At the LAK on r²SCAN geometries level, an O vacancy (charge +1; the missing O was bonded to 1 In and 2 Zn; nearest metals Zn at 2.0 Å, In at 2.2 Å, Zn at 2.9 Å, Ga at 3.1 Å and Ga at 3.3 Å) in reduced-density amorphous InGaZnO$_{4}$ (ρ = 5.24 g cm⁻³) (remark: not checked against measurements; a learned potential made the glass; it may ionize in a larger cell; this form is never the stable one in HSE06) shows a root-mean-square width of the entire electron spin resonance spectrum arising from indium, gallium and hydrogen hyperfine interactions of 353.3 mT, a standard deviation of the full EPR spectrum due to In, Ga and H hyperfine splittings excluding the largest-contributing nucleus of 65.7 mT and an effective fraction of the ~170-atom cell over which the spin is delocalised (participation ratio) of 0.072. According to rev-vdW-DF2, the reaction Rh(MeCp)* + H* → Rh* + MeCpH* on Rh(111) (MeCpH: 1-methylcyclopentadiene) (remark: the saddle is only one stage's, and another may be higher; DFT didn't follow the whole path) has a Rh-C separation at the saddle point for the dissociating bond of 2.04 Å, a transition-state C–H distance for the bond being formed of 1.46 Å, a TS imaginary mode frequency with a frozen slab (absolute value) of 848 cm^-1, a net charge on the adsorbate at the saddle point (Bader partitioning) of -0.10 e and a ΔZPE‡ (forward) of -0.09 eV. According to CCSD(T)//ωB97X-D3(BJ), the gas-phase dissociative ionization e⁻ + i-Si4H10 → Si(SiH3)3⁺ + H + 2 e⁻ (remark: not checked against measurements) has a thermochemical threshold at 0 K of 10.83 eV. According to DFT (PBEsol), monoclinic (P21/c) ZrO2 with Ge on 12.5% of the cation sites, with the dopants filling adjacent cation planes in turn, normal to the polar phase's a axis (stress-free, Zr28Ge4O64 cell) has a mean strain-clamped static permittivity, electronic plus ionic of 20.9, a lowest principal low-frequency permittivity at constant strain, electronic plus ionic of 17.2, an intermediate principal clamped static permittivity ε^S of 21.6 and a maximum principal value of the clamped static dielectric tensor (constant strain) of 23.8. According to rev-vdW-DF2//r²SCAN+rVV10, the reaction Zr* + 4 F* + CO(g) → Zr vacancy + ZrF4(CO)(g) at a top Zr atom (originally bonded to already come out onto the surface, 6.4 Å from its site, and has 6 F) on fluorinated m-ZrO$_{2}$($\bar{1}$11) with 18.0 F/nm² (reconstructed surface, 1.33 nm² cell) (remark: not checked against measurements; the surface has many rebuilt forms, and lower ones may exist; the surface is metastable, as it has a lower form) has an overall reaction energy per removed atom of 1.74 eV. At the harmonic transition-state theory on r²SCAN+rVV10//rev-vdW-DF2 level, the reaction Al(C2H5)F* → Al(C2H5)* + F* on Al/Ni-terminated NiAl(110) (remark: the same calculation in rev-vdW-DF2 missed its lab check on barriers) shows a log10(k$_{f}$/s⁻¹) at 200 °C of 4.2, a log10(k$_{f}$/s⁻¹) at 300 °C of 5.7, a log10(k$_{f}$/s⁻¹) at 400 °C of 6.8 and a log10 of the backward rate constant in site⁻¹ s⁻¹ at 300 °C and unit coverages of 12.8. At the PBEsol on HSE06 geometries level, F on N's site next to a vacancy of Ga in wurtzite GaN [P63mc] (charge +1, spin 1, about Cs symmetry) (remark: the ground state is unsure) shows a net unpaired spin on all fluorine atoms combined of 0.00 electrons, a net unpaired spin on all gallium atoms combined of 0.01 electrons and a net unpaired spin on all nitrogen atoms combined of 1.99 electrons. At the RPBE on r²SCAN geometries level, Mn on Ti's site in Ti2N [P42/mnm] (remark: not checked against measurements) shows a dissolution energy of Mn with elemental bulk Mn and Ti as reference states of 1.63 eV. According to ωB97M-V//ωB97X-D3(BJ), the gas-phase dissociation InCl3(NHMe2)⁺ (in loosely held pieces) → InCl2(NHMe2)⁺ + Cl (remark: not checked against measurements) has an energy change on dissociation at 0 K of 1.63 eV. According to rev-vdW-DF2, an antiparallel bilayer of PtS2 on H-MoTe2 in AbA CbA stacking (sites lettered from the bottom, anions in capitals, strained to a common lattice) (remark: not checked against measurements) has a calculated band gap E$_{g}$ of 0.70 eV. According to rev-vdW-DF2, atomic F on Ru(0001)-(1×1)-H (H in fcc hollows) (adsorbate surface density 0.99 × 10¹⁸ m⁻²) (remark: at best metastable, as a reacted form is lower in r2SCAN+rVV10) has a shortest interfacial F-Ru bond, adsorbate F to substrate Ru of 2.01 Å. At the r²SCAN+rVV10 level, a top Zr atom (originally bonded to 6 F) carrying 2 CH3 (the surface has 2 F fewer) on β-ZrF$_{4}$($\bar{1}$11) surface (1.80 nm^2 surface supercell) shows a Zr Bader charge of 2.52 e, a net Bader charge of all ligands of -0.91 e, an outward relaxation of the Zr atom of 0.13 Å, a minimum Zr-surface bond length of 2.13 Å and a number of remaining Zr–surface bonds of 4.